DFT results

Calculations on the (010) surface of Cs4Bi2O5 in C2/m with r2SCAN+rVV10 yield a surface energy of 0.43 J m⁻².
With DFT (PBEsol), we obtain for Ce3Ru2ZnN in Fd-3m a ρ of 9.48 g/cm3, a ΔE vs. competing phases of 141 meV per atom and a density of states at the Fermi energy of 1.04 per eV per atom.
In the lab, BaBiO3 (C2/m) shows a bulk modulus of 157 GPa (high-pressure X-ray diffraction). With r2SCAN meta-GGA, we obtain for BaBiO3 in R-3 a bulk modulus B_0 of 61 GPa.
Calculations on CrPO4 in Pnma with HSE06 hybrid DFT yield a computed energy band gap of 4.42 eV.
Calculations on Ho5Tm3Ir2Ga2 in F-43m with r2SCAN meta-GGA (remark: 4f levels left out) yield a computed energy band gap of 0.00 eV.
With DFT-LDA, we obtain for FeCoAs in F-43m (compare: mixture) a volume in the local-density approximation of 12.95 Å³ per atom, a LDA formation energy of -0.069 eV per atom and a highest LDA on-site magnetic moment of 2.54 μ_B.
Calculations on SnICl(100) surface in Pca2_1 with r2SCAN+rVV10 yield a surface energy of 0.20 J m⁻².
With r2SCAN+rVV10, we obtain for In2PbP2(10-10) surface in P6_3/mmc a WF of 3.84 eV.
Calculations on Mn15Co21Zn2(010) surface in P-1 with r2SCAN meta-GGA yield a surface energy of 2.26 J m⁻².
Calculations on Ca3AgAlAs2Se2 in P2_1/c with HSE06 hybrid DFT yield a computed energy band gap of 1.80 eV.
Calculations on Mg5Cr7O16 in C222_1 with r2SCAN meta-GGA (remark: the magnetic order is undecided) yield an energy of the lowest non-ferromagnetic order relative to the ferromagnetic state of -16 meV per magnetic atom.
Calculations on the (001) surface of NaCrF6 in Pnma with r2SCAN+U+rVV10 yield a surface energy of 0.25 J m⁻².
Calculations on Sr4YBiSe4 in I4/m with HSE06 hybrid DFT yield a computed energy band gap of 1.59 eV.
Calculations on CrSi2-type HfSn2 with r2SCAN meta-GGA yield a ρ of 10.34 g/cm3, a ΔE vs. competing phases of -2 meV per atom, an atomization energy per atom of 4.56 eV per atom and a density of states at the Fermi energy of 0.38 per eV per atom.
With r2SCAN meta-GGA, we obtain for Ni3PtN(111) surface in Pm-3m (remark: on (111), with the saddle 0.03 eV below the gas) a r2SCAN H2O(g) dissociative chemisorption barrier of 0.00 eV.
With r2SCAN meta-GGA, we obtain for Co2IrPd5Pt2 in P4/mmm a mean atomic volume of 14.3 Å³ per atom.